First-principles data

- Cd7BeS6Se2 (space group P3m1), +1% biaxial strain in the (11-20) plane: HSE06 hybrid DFT theoretical smallest direct gap 1.583 eV, energy relative to the unstrained cell 1.129 meV/atom, mean in-plane stress, positive in tension 0.856 GPa